Formula, Symmetry, System, Functional, Result
GdCuO2, "R-3m, #166", -, HSE06, theoretical bandgap energy 3.89 eV
PbGaO(BO3), "Pnma, #62", (012) surface plane, r2SCAN, surface energy per unit area 0.68 J/m2
Sm4AlS2, "Cmcm, #63", -, r2SCAN+rVV10, atomic volume 26.1 Å³ per atom
In2SnBi2, P-1, -, r2SCAN+rVV10, G-modulus 14 GPa; Young's modulus 37 GPa
Sr4Nb5O15, "C2/m, #12", -, r2SCAN, G-modulus 102 GPa; Young's modulus 261 GPa
CaAgF3, "R3c, #161", -, r2SCAN, atomic volume 15.5 Å³ per atom
Ag2PdO2, "Immm, #71", -, HSEsol, ΔEf -0.24 eV atom⁻¹
K2PO3F, Pnma, -, r2SCAN, net spin moment 0.00 μ_B/atom